Simulation summary

Compound  System  Theory  Remark  Result
Ga-Zn-O in the amorphous phase (Ga:Zn at. ratio 1:5)  O atom (bonded to 4 Zn; 3.35 Å from the defect) at an O vacancy holding one H (charge +1; as H on metal; the missing O was bonded to 4 Zn; nearest metals Zn at 1.6 Å, Zn at 2.0 Å, Zn at 2.1 Å, Zn at 2.9 Å and Zn at 3.5 Å)  HSE06 on r²SCAN geometries  such values missed their lab check; a learned potential made the glass  ¹⁷O quadrupolar coupling constant C_Q -1.82 MHz
a-InGaZnO (In:Ga:Zn = 2:1:3)  O atom (bonded to 2 In and 2 Zn; 2.38 Å from the defect) at an O vacancy holding two H (charge 0; as two H on metals; the missing O was bonded to 4 In; nearest metals In at 2.2 Å, In at 2.3 Å, In at 2.4 Å, In at 2.8 Å and Zn at 3.0 Å)  HSE06 on r²SCAN geometries  such values missed their lab check; a learned potential made the glass  ¹⁷O quadrupolar coupling constant C_Q 2.66 MHz
In-Zn-O in the amorphous phase (In:Zn at. ratio 1:5)  O atom (bonded to 1 In and 2 Zn; 3.77 Å from the defect) at interstitial H (charge +1; as a hydroxyl; nearest metals Zn at 2.4 Å, Zn at 2.5 Å, Zn at 2.5 Å, Zn at 2.6 Å and In at 2.7 Å)  LAK on r²SCAN geometries  such values missed their lab check; a learned potential made the glass; the sign means little, as η is near 1  ¹⁷O quadrupolar coupling constant C_Q -3.25 MHz
a-InGaZnO (In:Ga:Zn = 3:1:1)  O atom (bonded to 1 In, 2 Ga and 1 Zn at 1.90 to 2.31 Å), undefected host, quenched structure no. 6  LAK on r²SCAN geometries  such values missed their lab check; a learned potential made the glass  ¹⁷O quadrupolar coupling constant C_Q 3.20 MHz
a-InGaZnO (In:Ga:Zn = 3:2:1)  O atom (bonded to 3 In and 1 Zn; to 3 In and 2 Zn without the defect; 2.22 Å from the defect) at an O vacancy holding one H (charge -1; as H on metal; the missing O was bonded to 2 In, 1 Ga and 1 Zn; nearest metals Ga at 1.9 Å, Zn at 2.1 Å, In at 2.2 Å, In at 2.4 Å and In at 3.6 Å)  HSE06 on r²SCAN geometries  such values missed their lab check; a learned potential made the glass; it may ionize in a larger cell; metals trap two of the electrons, and in HSE06 such forms are almost never as stable as charge +1  ¹⁷O quadrupolar coupling constant C_Q -3.50 MHz
In-Zn-O in the amorphous phase (In:Zn at. ratio 5:1)  O atom (bonded to 4 In; to 3 In and 1 Zn without the defect; 2.28 Å from the defect) at an O vacancy with one H 3.4 Å away (charge -1; as H on metal; the missing O was bonded to 3 In and 1 Zn; the metals nearest to the vacant site are In at 1.7 Å, In at 2.0 Å, In at 2.4 Å, In at 2.5 Å and Zn at 3.7 Å)  DFT-r2SCAN  such values missed their lab check; a learned potential made the glass; the structure isn't a minimum in HSE06; it may ionize in a larger cell; metals trap two of the electrons, and in HSE06 such forms are almost never as stable as charge +1  ¹⁷O quadrupolar coupling constant C_Q -3.79 MHz; electric field gradient asymmetry parameter 0.09
Ga-Zn-O in the amorphous phase (Ga:Zn at. ratio 2:1)  O atom (bonded to 2 Ga and 1 Zn; 3.46 Å from the defect) at an O vacancy with one H 2.8 Å away (charge -1; as H on metal; the missing O was bonded to 2 Ga and 1 Zn; the metals nearest to the vacant site are Ga at 1.5 Å, Ga at 1.5 Å, Zn at 2.6 Å, Ga at 3.5 Å and Zn at 3.5 Å)  DFT-r2SCAN  such values missed their lab check; a learned potential made the glass; metals trap two of the electrons  ¹⁷O quadrupolar coupling constant C_Q 5.20 MHz; electric field gradient asymmetry parameter 0.49
a-InGaZnO (In:Ga:Zn = 2:3:1)  O atom (bonded to 1 In and 2 Ga; 2.89 Å from the defect) at an O vacancy holding one H (charge +1; as H on metal; the missing O was bonded to 1 In and 2 Ga; nearest metals Ga at 1.6 Å, In at 2.5 Å, Ga at 2.8 Å, Ga at 2.8 Å and In at 3.2 Å)  DFT-r2SCAN  such values missed their lab check; a learned potential made the glass; includes a lasting rearrangement of the glass  ¹⁷O quadrupolar coupling constant C_Q 3.86 MHz; electric field gradient asymmetry parameter 0.48
a-InGaZnO (In:Ga:Zn = 1:3:6)  O atom (bonded to 2 Ga and 2 Zn; 3.05 Å from the defect) at an O vacancy (charge +2; the missing O was bonded to 1 Ga and 3 Zn; nearest metals Zn at 1.7 Å, Ga at 2.3 Å, Ga at 2.6 Å, Zn at 2.8 Å and Zn at 2.8 Å)  LAK on r²SCAN geometries  such values missed their lab check; a learned potential made the glass; includes a lasting rearrangement of the glass; the sign means little, as η is near 1  ¹⁷O quadrupolar coupling constant C_Q -1.68 MHz
amorphous In2O3  O atom (bonded to 4 In; 2.56 Å from the defect) at an O vacancy with one H 2.8 Å away (charge -1; as H on metal; the missing O was bonded to 4 In; the metals nearest to the vacant site are In at 1.8 Å, In at 2.1 Å, In at 2.1 Å, In at 2.6 Å and In at 3.7 Å)  DFT-r2SCAN  such values missed their lab check; a learned potential made the glass; it may ionize in a larger cell; metals trap two of the electrons, and in HSE06 such forms are almost never as stable as charge +1  ¹⁷O quadrupolar coupling constant C_Q -3.28 MHz; electric field gradient asymmetry parameter 0.55
a-InGaZnO (In:Ga:Zn = 5:1:6)  O atom (bonded to 3 In; to 2 In and 1 Zn without the defect; 3.91 Å from the defect) at interstitial H (charge +1; as a hydroxyl; nearest metals Zn at 2.4 Å, Zn at 2.4 Å, In at 2.6 Å, Ga at 2.7 Å and In at 2.9 Å)  LAK on r²SCAN geometries  such values missed their lab check; a learned potential made the glass; the sign means little, as η is near 1  ¹⁷O quadrupolar coupling constant C_Q 2.28 MHz
In-Zn-O in the amorphous phase (In:Zn at. ratio 1:3)  O atom (bonded to 1 In and 3 Zn; 3.35 Å from the defect) at interstitial H (charge -1; as a hydroxyl; nearest metals Zn at 2.4 Å, Zn at 2.4 Å, Zn at 2.7 Å, Zn at 2.8 Å and Zn at 2.9 Å)  LAK on r²SCAN geometries  such values missed their lab check; a learned potential made the glass; it may ionize in a larger cell; metals trap two of the electrons, and in HSE06 such forms are almost never as stable as charge +1; includes a lasting rearrangement of the glass  ¹⁷O quadrupolar coupling constant C_Q 1.69 MHz
a-InGaZnO (In:Ga:Zn = 1:1:4)  O atom (bonded to 1 Ga and 2 Zn; 3.15 Å from the defect) at an O vacancy with one H 4.2 Å away (charge -1; as H on metal; the missing O was bonded to 1 In and 3 Zn; the metals nearest to the vacant site are Ga at 1.5 Å, In at 1.8 Å, Zn at 2.5 Å, Zn at 2.6 Å and Zn at 3.3 Å)  LAK on r²SCAN geometries  such values missed their lab check; a learned potential made the glass; metals trap two of the electrons, and in HSE06 such forms are almost never as stable as charge +1  ¹⁷O quadrupolar coupling constant C_Q 4.67 MHz
InGaZnO4 in the amorphous state  O atom (bonded to 1 In and 3 Zn; 2.96 Å from the defect) at an O vacancy holding one H (charge -1; as H on metal; the missing O was bonded to 3 In; nearest metals In at 1.7 Å, In at 1.8 Å, In at 2.2 Å, Zn at 3.1 Å and In at 3.2 Å)  DFT-r2SCAN  such values missed their lab check; a learned potential made the glass; it may ionize in a larger cell; metals trap two of the electrons, and in HSE06 such forms are almost never as stable as charge +1  ¹⁷O quadrupolar coupling constant C_Q 1.79 MHz; electric field gradient asymmetry parameter 0.61
In-Zn-O in the amorphous phase (In:Zn at. ratio 1:2)  O atom (bonded to 1 In and 3 Zn; 3.00 Å from the defect) at an O vacancy (charge +2; the missing O was bonded to 2 In and 2 Zn; nearest metals Zn at 2.2 Å, Zn at 2.7 Å, In at 2.8 Å, In at 3.0 Å and Zn at 3.1 Å)  LAK on r²SCAN geometries  such values missed their lab check; a learned potential made the glass  ¹⁷O quadrupolar coupling constant C_Q -3.29 MHz
In-Ga-O in the amorphous phase (In:Ga at. ratio 1:1)  O atom (bonded to 3 In; 3.49 Å from the defect) at an O vacancy with one H 3.7 Å away (charge -1; as H on metal; the missing O was bonded to 1 In and 2 Ga; the metals nearest to the vacant site are In at 1.5 Å, In at 2.0 Å, In at 2.4 Å, In at 3.3 Å and Ga at 3.3 Å)  DFT-r2SCAN  such values missed their lab check; a learned potential made the glass; it may ionize in a larger cell; metals trap two of the electrons, and in HSE06 such forms are almost never as stable as charge +1  ¹⁷O quadrupolar coupling constant C_Q 5.67 MHz; electric field gradient asymmetry parameter 0.84
In-Ga-O in the amorphous phase (In:Ga at. ratio 3:1)  O atom (of a hydroxyl; neighbours In at 2.17 Å (which has 6 O), In at 2.20 Å (6 O); H at 0.972 Å; 0.97 Å from the defect) at interstitial H (charge -1; as a hydroxyl; nearest metals In at 2.4 Å, In at 2.6 Å, In at 2.8 Å, In at 2.8 Å and In at 3.5 Å)  HSE06 on r²SCAN geometries  such values missed their lab check; a learned potential made the glass; it may ionize in a larger cell; metals trap two of the electrons, and in HSE06 such forms are almost never as stable as charge +1; includes a lasting rearrangement of the glass; the sign means little, as η is near 1  ¹⁷O quadrupolar coupling constant C_Q -6.02 MHz; electric field gradient asymmetry parameter 0.95
amorphous Ga-Zn oxide (Ga:Zn = 5:1)  O atom (of a hydroxyl; neighbours Ga at 1.90 Å (which has 3 O), Ga at 1.97 Å (5 O); H at 0.968 Å; 0.97 Å from the defect) at interstitial H (charge -1; as a hydroxyl; nearest metals Ga at 2.4 Å, Ga at 2.5 Å, Zn at 2.8 Å, Ga at 2.9 Å and Ga at 3.0 Å)  HSE06 on r²SCAN geometries  such values missed their lab check; a learned potential made the glass; metals trap two of the electrons; includes a lasting rearrangement of the glass  ¹⁷O quadrupolar coupling constant C_Q -6.57 MHz; electric field gradient asymmetry parameter 0.79
amorphous In-Zn oxide (In:Zn = 2:1)  O atom (bonded to 3 In and 1 Zn; 2.63 Å from the defect) at an O vacancy holding one H (charge +1; as H on metal; the missing O was bonded to 4 In and 1 Zn; nearest metals Zn at 2.1 Å, In at 2.3 Å, In at 2.3 Å, In at 2.5 Å and In at 2.7 Å)  LAK on r²SCAN geometries  such values missed their lab check; a learned potential made the glass; the sign means little, as η is near 1  ¹⁷O quadrupolar coupling constant C_Q 1.02 MHz
In-Ga-O in the amorphous phase (In:Ga at. ratio 2:1)  O atom (bonded to 4 In; 3.28 Å from the defect) at interstitial H (charge -1; as H on metal; nearest metals In at 1.8 Å, In at 2.0 Å, Ga at 2.4 Å, Ga at 3.3 Å and Ga at 3.6 Å)  HSE06 on r²SCAN geometries  such values missed their lab check; a learned potential made the glass; usually not the lowest form at this charge  ¹⁷O quadrupolar coupling constant C_Q 3.50 MHz
a-InGaZnO (In:Ga:Zn = 10:1:1)  O atom (bonded to 2 In and 2 Zn; 2.26 Å from the defect) at an O vacancy (charge +2; the missing O was bonded to 3 In and 1 Zn; nearest metals In at 2.0 Å, Zn at 2.2 Å, In at 2.2 Å, In at 2.9 Å and Zn at 3.1 Å)  LAK on r²SCAN geometries  such values missed their lab check; a learned potential made the glass; includes a lasting rearrangement of the glass  ¹⁷O quadrupolar coupling constant C_Q 1.33 MHz
a-InGaZnO (In:Ga:Zn = 1:2:1)  O atom (bonded to 3 In and 1 Ga; to 2 In and 1 Ga without the defect; 3.45 Å from the defect) at an O vacancy (charge +2; the missing O was bonded to 2 In, 1 Ga and 1 Zn; nearest metals In at 2.3 Å, In at 2.5 Å, Ga at 2.5 Å, Zn at 2.5 Å and In at 3.3 Å)  DFT-r2SCAN  such values missed their lab check; a learned potential made the glass  ¹⁷O quadrupolar coupling constant C_Q 2.74 MHz; electric field gradient asymmetry parameter 0.64
In-Ga-O in the amorphous phase (In:Ga at. ratio 1:2)  O atom (bonded to 2 In and 2 Ga; 3.93 Å from the defect) at an O vacancy (charge +2; the missing O was bonded to 1 In and 2 Ga; nearest metals Ga at 2.1 Å, Ga at 2.4 Å, Ga at 2.8 Å, In at 3.2 Å and Ga at 3.4 Å)  DFT-r2SCAN  such values missed their lab check; a learned potential made the glass; includes a lasting rearrangement of the glass  ¹⁷O quadrupolar coupling constant C_Q -1.75 MHz; electric field gradient asymmetry parameter 0.83
amorphous Ga-Zn oxide (Ga:Zn = 1:2)  O atom (bonded to 3 Ga at 1.83 to 1.88 Å), defect-free, quenched sample 3  LAK on r²SCAN geometries  such values missed their lab check; a learned potential made the glass  ¹⁷O quadrupolar coupling constant C_Q 4.87 MHz
a-InGaZnO (In:Ga:Zn = 4:1:1)  O atom (bonded to 2 In, 1 Ga and 1 Zn at 1.97 to 2.20 Å), undefected host, quenched structure no. 5  LAK on r²SCAN geometries  such values missed their lab check; a learned potential made the glass  ¹⁷O quadrupolar coupling constant C_Q 2.51 MHz
a-InGaZnO (In:Ga:Zn = 1:3:2)  O atom (bonded to 1 In and 2 Ga; 3.99 Å from the defect) at an O vacancy holding two H (charge +2; as one H on metal and a hydroxyl; the missing O was bonded to 2 Ga and 2 Zn; nearest metals Zn at 1.5 Å, Ga at 1.9 Å, Zn at 2.2 Å, Ga at 2.3 Å and Ga at 3.3 Å)  HSE06 on r²SCAN geometries  such values missed their lab check; a learned potential made the glass  ¹⁷O quadrupolar coupling constant C_Q 5.67 MHz
Ga-Zn-O in the amorphous phase (Ga:Zn at. ratio 1:1)  O atom (bonded to 2 Ga and 1 Zn; 3.71 Å from the defect) at interstitial H (charge +1; as a hydroxyl; nearest metals Zn at 2.2 Å, Ga at 2.3 Å, Zn at 2.4 Å, Zn at 2.6 Å and Ga at 2.6 Å)  LAK on r²SCAN geometries  such values missed their lab check; a learned potential made the glass  ¹⁷O quadrupolar coupling constant C_Q 4.11 MHz
Ga2O3 in the amorphous state  O atom (bonded to 3 Ga; 3.05 Å from the defect) at interstitial H (charge -1; as H on metal; nearest metals Ga at 1.6 Å, Ga at 1.8 Å, Ga at 2.8 Å, Ga at 2.9 Å and Ga at 3.0 Å)  DFT-r2SCAN  such values missed their lab check; a learned potential made the glass; usually not the lowest form at this charge  ¹⁷O quadrupolar coupling constant C_Q 5.70 MHz; electric field gradient asymmetry parameter 0.64
amorphous In-Ga oxide (In:Ga = 1:5)  O atom (bonded to 2 In and 1 Ga; 3.59 Å from the defect) at an O vacancy holding one H (charge -1; as H on metal; the missing O was bonded to 1 In and 2 Ga; nearest metals In at 1.8 Å, Ga at 2.0 Å, Ga at 2.2 Å, Ga at 3.3 Å and Ga at 3.5 Å)  HSE06 on r²SCAN geometries  such values missed their lab check; a learned potential made the glass; metals trap two of the electrons, and in HSE06 such forms are almost never as stable as charge +1  ¹⁷O quadrupolar coupling constant C_Q 5.82 MHz